First-principles data

According to r²SCAN+rVV10, the etch step (*N)2Si(OH)2 + H2O(g) → (*N)Si(OH)3 + *NH (H2O breaking the Si-N back bond, with a neighbouring group of the surface as the proton's relay; once the site has reacted with 1 H2O) on β-Si3N4(10-10) with NH2 and NH coverages of 4.5 and 4.5 nm⁻² (1.32 nm² supercell) has a length of the new Si-O bond in the product of 1.61 Å, a length of the new N-H bond in the product (shorter of two) of 1.01 Å and a length of the new N-H bond in the product (longer of two) of 1.02 Å.